monoclinic ReMoSe4 (Cm); DFT (PBE); DOS near E_F (about ±0.2 eV): 0.410 states/eV per atom
trigonal SnSi5C6 (P3m1), -1.5% axial strain in the [0001] direction; HSEsol; calculated direct gap E_g,dir: 3.287 eV
rhombohedral ordered Ga0.5Al0.5P (R3m), -1.5% axial strain in the [1-100] direction; GLLB-SC; hole effective mass (harmonic mean over directions): 0.312 m₀
hexagonal In2CuGeO6 (P-6m2), at 16 gigapascals; DFT (PBE); net spin moment: 0.1 μB/atom
cubic Ag2Na (Fd-3m); DFT (LDA); bulk elastic modulus: 67 GPa
hexagonal ordered In0.25Sc0.75N (P-6m2); hybrid DFT (HSE06); calculated direct gap E_g,dir: 2.391 eV
cubic FeMn (Pm-3m); DFT (LDA); DOS near E_F (about ±0.2 eV): 1.168 states/eV per atom; Fermi velocity averaged over the Fermi surface: 3.056 10⁵ m/s; spin polarization P close to the Fermi level: 48.57 %; largest single-site spin moment (m_max): 1.649 μ_B
InGaAlAs3 (P3m1); GW (G₀W₀@PBE); calculated electronic band gap: 0.6 eV
rhombohedral ordered CsCdI1.5Br1.5 (R-3m); SevenNet-0 (machine-learned potential); shear modulus (VRH average): 10.04 GPa; polycrystalline Young's modulus (Hill): 26.28 GPa; C11: 36.10 GPa; C12: 16.00 GPa; C13: 16.89 GPa; C33: 34.69 GPa
hexagonal Ga2CuInO4 (P-6m2), (10-10) biaxial strain, ε = +0.8%; MACE-MPA-0+D3(BJ) (machine-learned potential); V/N: 12 Å³ per atom
Ni2Ge (P63/mmc); DFT (PBEsol); density: 9.204 g/cm³; mean nearest-neighbour (NN) spacing: 2.365 angstrom; cell length a: 3.975 angstrom; unit-cell parameter c: 5.010 angstrom; average distance from the Ni site to its first coordination shell: 2.559 angstrom; vs experiment: a = 3.96 Å (NiAs type)
W3MoSe12 (P4mm); DFT (PBEsol); E_f: 0.2 eV per atom
B2 LiAg; DFT (PBE); ν (Hill average): 0.355
Mg2Zn2SSe3 (P3m1), +1% biaxial strain in the (0001) plane, other dimensions held; PBE0@PBE; calculated direct gap E_g,dir: 3.574 eV
rhombohedral FeCs2S2O8 (R-3m); PBE+U; E_f: -2.0 eV per atom
ZnTiO3 (C2/m), on the lattice of ZnSnO3; PBE+D3(BJ); conduction-band effective mass: 1.40 m₀
KCuMoN2 (P-4m2), -1% uniaxial strain along [100]; vdW-DF2; V/N: 18 Å³ per atom
monoclinic AlGa4NSb4 (Cm); PET-MAD-S 1.6 (machine-learned potential); E_f: -0.1 eV per atom
monoclinic ordered Sn0.125Ge0.875Se (Cm); rVV10; hole effective mass (harmonic mean over directions): 0.411 m₀; shear modulus (VRH average): 14.73 GPa; polycrystalline Young's modulus (Hill): 37.72 GPa; ν (Hill average): 0.281
monoclinic SbBN2 (C2/m); DFT (LDA) (remark: doubtful: it includes the strain energy of another functional's geometry); E_f: -0.3 eV per atom
orthorhombic Ni3Pt3Fe2 (Cmmm), at 5 gigapascals; MACE-MPA-0 (machine-learned potential); V/N: 13 Å³ per atom
Ti2NbVO8 (Pmmm); DFT (PBE) (remark: doubtful: it includes the strain energy of another functional's geometry); E_f: -2.7 eV per atom
trigonal LuY2LaO6 (P3m1); WC (remark: doubtful); conduction-band effective mass: 1.62 m₀
PtSe2 (P63/mmc); DFT (LDA); DOS at E_F: 0.478 states/eV per atom; total energy relative to the octahedrally coordinated 1T polytype: 406.6 meV/atom
rhombohedral ordered Si0.5Ge0.25Sn0.25 (R3m), +2.4% axial strain in the [1-100] direction; DFT (r2SCAN); cell length a: 4.157 angstrom; unit-cell parameter c: 20.01 angstrom; density: 4.179 g/cm³; mean nearest-neighbour (NN) spacing: 2.461 angstrom; shortest Si nearest-neighbour distance: 2.404 angstrom; distance from silicon to the furthest atom in its first coordination sphere: 2.602 angstrom
YAlO3 (R-3); DFT (r2SCAN); hole effective mass (harmonic mean over directions): 1.609 m₀
cubic ZrSr2GeO6 (Fm-3m), cell parameters taken from Sr2ZrSnO6; DFT (PBE); calculated direct gap E_g,dir: 3.017 eV
orthorhombic Sn8CoLu4 (Pmm2); DFT (PBEsol); calculated electronic band gap: 0.0 eV
hexagonal CdNi4Ge (P-6m2); DFT (PBEsol); cell length a: 4.112 angstrom; unit-cell parameter c: 5.040 angstrom; density: 9.447 g/cm³; mean nearest-neighbour (NN) spacing: 2.401 angstrom
tetragonal CuPb2TeO6 (I4/m), under biaxial strain of +2% in the (001) plane, other dimensions fixed; hybrid DFT (HSE06); net spin moment: 0.1 μB/atom
hexagonal ordered W0.5Mo0.5Co3 (P-6m2), (11-20) biaxial strain, ε = -0.8%; PET-OMat-S (machine-learned potential); E_strain: 2.229 meV/atom; average in-plane stress (tensile positive): -3.911 GPa
YScIn2N4 (R-3m), -4.5% uniaxial strain along [11-20], other dimensions held; DFT (PBEsol); static dielectric constant: 37